Computed values

| Compound | Symmetry | System | Theory | Result |
|---|---|---|---|---|
| TiWS3Se | P3m1 | biaxially strained by -0.75% in the (0001) plane | PBE+D3(BJ) | average volume per atom 18.1 Å3/atom |
| HfTa2C3 | P-3m1 | biaxially strained by -3.6% in the (0001) plane | DFT (PBE) | average volume per atom 11.1 Å3/atom |
| PdCdGa4Bi4 | C222 | at 4.5 GPa | DFT (PBEsol) | average volume per atom 23.0 Å3/atom |
| PbBi4Te7 | P-3m1 | - | PBE+D3(BJ) | harmonic average of the effective mass of holes over crystal directions 0.079 m₀ |